DFT results

Task: estimate the DFT (r2SCAN) result for NdPt2 (Fd-3m).
Answer: reflection dip wavelength λ$_{dip}$ 740 nm and minimum reflectance of the dip 55 %